Relaxed structures from a DFT study of W substituting for Ni at the (101) twin boundary in MnP-type NiSi

They can include metastable forms and reference structures, such as a clean host or a free molecule. Learned potentials proposed many of the starting structures, and made any amorphous part.

A bicrystal and its third vector (Ni111Si112W), relaxed in r2SCAN:
224
Lattice="6.6893 7.5588 -0.0013 -6.6893 7.5588 -0.0012 -0.0001 -0.0044 26.6412" pbc="T T T"
Si -4.181 5.135 0.212
Si 2.51 5.14 0.21
Si -0.835 4.467 0.303
Ni -2.243 6.388 0.343
Ni 0.571 6.39 0.342
Ni 4.447 6.391 0.347
Si -0.839 12.027 0.299
Ni 0.57 13.948 0.344
Ni -2.635 4.14 1.701
Ni 0.968 4.14 1.697
Ni -2.638 11.7 1.699
Ni 0.961 11.698 1.698
Si 0.842 1.825 1.824
Ni -4.183 7.778 1.774
Ni 2.508 7.777 1.776
Si -2.515 9.381 1.82
Si 0.841 9.382 1.823
Si 4.177 9.381 1.82
Ni -0.836 7.82 1.905
Ni 5.855 7.82 1.909
Si -2.505 6.306 2.583
Si 0.834 6.305 2.582
Si 4.184 6.308 2.587
Si 0.831 13.862 2.583
Si -0.833 4.369 3.192
Si -0.835 11.929 3.195
Si 2.507 4.405 3.317
Si 2.506 11.962 3.312
Si -4.183 8.862 3.827
Si 2.509 8.863 3.827
Si -0.836 1.305 3.886
Si -0.834 8.862 3.882
Ni -2.504 2.867 4.027
Ni 0.83 2.867 4.032
Ni -2.504 10.425 4.021
Ni 0.833 10.425 4.031
Ni -4.184 6.61 4.13
Ni -0.833 6.574 4.136
Ni 2.507 6.612 4.133
Ni -0.835 14.136 4.138
Ni -2.513 8.206 5.442
Ni -0.832 4.36 5.5
Ni 2.509 4.366 5.544
Ni -5.848 8.215 5.459
Ni 0.842 8.215 5.459
Ni 4.175 8.215 5.451
Ni -0.837 11.926 5.501
Ni 2.504 11.917 5.539
Si -2.508 5.941 5.669
Si 4.182 5.95 5.683
Si 0.836 5.954 5.689
Si 0.834 13.513 5.689
Si -2.505 2.855 6.297
Si 0.846 2.862 6.306
Si -2.505 10.41 6.285
Si 0.82 10.421 6.306
Si -4.174 8.491 7.023
Si -0.842 8.485 7.018
Si 2.506 8.49 7.03
Si 5.856 8.483 7.026
Si -4.178 5.393 7.634
Si -0.837 5.385 7.622
Si -0.841 12.949 7.641
Si 2.514 5.397 7.655
Ni -5.843 6.984 7.816
Ni -2.507 6.973 7.773
Ni 0.827 6.984 7.815
Ni 4.181 6.986 7.789
Ni -0.836 3.127 7.868
Ni 2.54 3.13 7.878
Ni -0.867 10.686 7.872
Ni 2.508 10.689 7.87
Ni -2.508 4.721 9.191
Ni 0.821 4.761 9.173
Ni 4.183 4.756 9.225
Ni 0.852 12.32 9.172
Ni -0.818 0.931 9.299
Ni -4.145 8.477 9.293
Ni -0.868 8.476 9.292
Ni 2.49 8.491 9.298
Si 0.862 2.478 9.437
Si 0.811 10.038 9.437
Si 4.181 10.035 9.502
Si -2.506 10.088 9.626
Si -2.507 6.915 9.997
Si 4.181 6.977 10.005
Si -5.825 6.995 10.114
Si 0.809 6.992 10.113
Si -4.199 5.006 10.742
Si -0.818 5.006 10.74
Si 2.448 5.097 10.705
Si -0.772 12.661 10.7
Ni 0.908 3.521 11.429
Ni 0.76 11.08 11.43
Si -0.813 2 11.507
Ni -2.507 3.586 11.547
Si -4.166 9.461 11.496
Si -0.849 9.457 11.495
Si 2.484 9.561 11.507
Ni -4.033 7.176 11.622
Ni -0.982 7.174 11.622
Ni 2.624 7.235 11.606
Ni 5.737 7.235 11.606
W -2.502 11.35 11.915
Ni -0.543 4.935 12.977
Ni 2.177 5.032 13.032
Si -5.846 6.899 13
Si 0.83 6.897 13.001
Ni 2.214 12.495 12.976
Ni -0.505 12.594 13.032
Si -2.509 6.086 13.087
Si 4.179 6.324 13.139
Si 4.18 10.04 13.527
Si 0.83 3.097 13.639
Si -2.51 9.507 13.642
Si 0.841 10.656 13.639
Ni -0.597 1.175 13.667
Ni -4.564 8.681 13.665
Ni -0.455 8.679 13.666
Ni 2.267 8.733 13.667
Ni 2.701 3.395 14.933
Ni -1.03 10.954 14.93
Ni -0.961 3.426 15.032
Ni -2.507 7.354 15.038
Ni 2.632 10.985 15.031
Si -4.187 5.743 15.142
Si -0.83 5.741 15.142
Ni 4.182 7.336 15.141
Si 2.539 5.721 15.198
Ni -5.889 7.276 15.238
Ni 0.869 7.276 15.238
Si -0.868 13.279 15.198
Si -0.836 1.264 15.914
Si -4.195 8.791 15.891
Si -0.823 8.794 15.891
Si 2.508 8.821 15.913
Si 0.864 3.188 16.492
Si 0.806 10.747 16.492
Si -2.508 3.161 16.641
Si -2.509 10.691 16.619
Si -2.509 6.252 17.13
Si 0.851 6.249 17.217
Si 4.18 6.252 17.192
Si 0.82 13.808 17.216
Ni -0.824 4.696 17.337
Ni 2.515 4.67 17.349
Ni -0.844 12.229 17.347
Ni 2.496 12.256 17.336
Ni -2.508 8.494 17.435
Ni 0.838 0.988 17.456
Ni 0.831 8.547 17.456
Ni 4.182 8.508 17.459
Ni 0.848 3.194 18.812
Ni -4.177 6.902 18.767
Ni -0.842 6.899 18.77
Ni 2.509 6.912 18.786
Ni 5.851 6.909 18.79
Ni -2.509 10.751 18.849
Ni 0.823 10.752 18.812
Ni -2.509 3.199 18.864
Si -0.83 1.612 19.008
Si -4.176 9.165 18.995
Si -0.842 9.158 19.008
Si 2.502 9.178 18.995
Si -0.83 4.696 19.611
Si 2.507 4.705 19.619
Si -0.836 12.257 19.622
Si 2.502 12.26 19.606
Si -5.854 6.633 20.348
Si -2.506 6.625 20.345
Si 0.828 6.633 20.347
Si 4.183 6.63 20.352
Si 0.838 2.168 20.949
Si 0.829 9.726 20.949
Si -2.508 9.72 20.957
Si 4.181 9.718 20.965
Ni -4.18 8.134 21.097
Ni -0.84 8.136 21.139
Ni 2.505 8.142 21.101
Ni 5.855 8.142 21.142
Ni -2.514 4.424 21.184
Ni 0.838 4.427 21.182
Ni -2.514 11.985 21.189
Ni 0.842 11.985 21.182
Ni -0.834 2.789 22.504
Ni -4.181 10.386 22.508
Ni -0.838 10.35 22.502
Ni 2.505 10.382 22.508
Ni -5.857 6.64 22.617
Ni -2.505 6.637 22.613
Ni 0.828 6.64 22.616
Ni 4.185 6.641 22.618
Si -4.181 5.074 22.813
Si -0.838 5.075 22.757
Si 2.506 5.078 22.813
Si -0.836 12.637 22.756
Si -4.181 8.177 23.324
Si 2.506 8.177 23.328
Si -0.838 8.142 23.446
Si 5.854 8.143 23.448
Si 0.834 2.52 24.057
Si -2.506 10.079 24.057
Si 0.829 10.077 24.057
Si 4.183 10.08 24.057
Ni -0.835 4.032 24.735
Ni -0.836 11.592 24.733
Si -2.515 5.593 24.819
Si 0.841 5.597 24.818
Si 4.175 5.595 24.823
Si 0.842 13.155 24.818
Ni 2.507 3.991 24.866
Ni -5.725 7.914 24.941
Ni -2.638 7.912 24.94
Ni 0.962 7.914 24.943
Ni 4.053 7.913 24.943
Ni 2.505 11.548 24.865
Ni -2.243 2.602 26.298
Ni 0.57 2.6 26.296
Si -0.838 8.239 26.339
Si 5.852 8.239 26.342
Ni -2.244 10.16 26.296
Ni 0.57 10.16 26.297
Si -4.181 8.907 26.431
Si 2.509 8.908 26.433

A bicrystal and its third vector (Ni55Si56W), relaxed in r2SCAN:
112
Lattice="6.6893 0 -0.0002 0 7.5588 0.0073 -0.0008 0.0258 26.6438" pbc="T T T"
Si 2.511 5.142 0.215
Si 5.853 4.464 0.305
Ni 0.57 6.386 0.344
Ni 4.449 6.387 0.347
Ni 0.967 4.136 1.698
Ni 4.053 4.137 1.703
Ni 2.509 0.215 1.774
Si 0.843 1.821 1.827
Si 4.177 1.819 1.823
Ni 5.856 0.258 1.909
Si 0.834 6.3 2.584
Si 4.185 6.304 2.587
Si 5.857 4.367 3.197
Si 2.507 4.402 3.318
Si 2.508 1.301 3.827
Si 5.857 1.302 3.885
Ni 0.834 2.863 4.037
Ni 4.186 2.864 4.025
Ni 2.506 6.608 4.132
Ni 5.857 6.573 4.139
Ni 4.177 0.65 5.443
Ni 0.843 0.656 5.461
Ni 2.507 4.361 5.546
Ni 5.857 4.363 5.504
Si 4.183 5.944 5.676
Si 0.836 5.954 5.69
Si 0.834 2.862 6.314
Si 4.186 2.851 6.292
Si 2.516 0.933 7.025
Si 5.85 0.927 7.02
Si 2.518 5.394 7.646
Si 5.848 5.385 7.635
Ni 0.838 6.99 7.808
Ni 4.184 6.981 7.782
Ni 2.531 3.128 7.878
Ni 5.834 3.125 7.874
Ni 4.182 4.746 9.222
Ni 0.84 4.752 9.16
Ni 2.526 0.929 9.295
Ni 5.841 0.927 9.294
Si 0.838 2.477 9.443
Si 4.184 2.521 9.628
Si 4.182 6.957 9.998
Si 0.839 7.008 10.098
Si 2.438 5.069 10.712
Si 5.93 5.074 10.703
Si 2.498 1.936 11.493
Si 5.866 1.928 11.491
Ni 0.832 3.527 11.45
Ni 2.639 7.213 11.608
Ni 5.726 7.209 11.607
W 4.19 3.795 11.917
Ni 2.168 5.05 13.031
Ni 6.195 5.054 13.032
Si 0.838 6.937 13.006
Si 4.18 6.26 13.137
Ni 2.135 1.163 13.67
Ni 6.22 1.16 13.669
Si 4.178 2.016 13.692
Si 0.834 3.159 13.672
Ni 2.695 3.461 14.954
Ni 5.663 3.461 14.952
Ni 4.182 7.425 15.076
Si 2.519 5.793 15.193
Si 5.841 5.792 15.195
Ni 0.834 7.321 15.269
Si 2.494 1.307 15.905
Si 5.866 1.308 15.905
Si 0.833 3.253 16.479
Si 4.18 3.198 16.632
Si 0.834 6.304 17.239
Si 4.18 6.313 17.171
Ni 2.51 4.739 17.342
Ni 5.849 4.739 17.343
Ni 4.181 0.997 17.448
Ni 0.834 1.058 17.463
Ni 0.834 3.252 18.808
Ni 2.509 6.968 18.784
Ni 5.848 6.964 18.788
Ni 4.18 3.257 18.858
Si 2.508 1.674 18.999
Si 5.851 1.666 19.012
Si 2.503 4.762 19.616
Si 5.856 4.756 19.621
Si 0.831 6.692 20.355
Si 4.181 6.686 20.355
Si 0.832 2.228 20.954
Si 4.18 2.219 20.965
Ni 2.505 0.641 21.105
Ni 5.852 0.641 21.147
Ni 0.84 4.485 21.184
Ni 4.174 4.483 21.19
Ni 5.851 2.848 22.507
Ni 2.506 2.883 22.513
Ni 0.829 6.698 22.623
Ni 4.182 6.695 22.619
Si 2.505 5.133 22.821
Si 5.851 5.134 22.762
Si 2.507 0.677 23.332
Si 5.851 0.641 23.454
Si 0.83 2.576 24.062
Si 4.182 2.578 24.064
Ni 5.853 4.09 24.739
Si 0.84 5.654 24.823
Si 4.174 5.651 24.827
Ni 0.964 0.413 24.948
Ni 4.049 0.411 24.948
Ni 2.505 4.046 24.874
Si 5.85 0.736 26.345
Ni 0.566 2.657 26.302
Ni 4.447 2.659 26.303
Si 2.507 1.416 26.437
